GGA-PBEsol predicts that La3Pd4Cu4 in Immm has a N(E) within ~0.4 eV of EF of 0.455 states/eV per atom.